Simulation summary

DFT-PBEsol run on anti-CdCl2-type Cs2O (space group R-3m), +2% biaxial strain in the (0001) plane finished: static dielectric constant = 11.8